Simulation summary

r²SCANh predicts that vacancy-ordered double perovskite SnCs₂I₆ has an a of 11.825 Å. In experiments on SnCs2I6 (Fm-3m), a = 11.628 Å (cubic, powder, 298 K, XRD Rietveld refinement).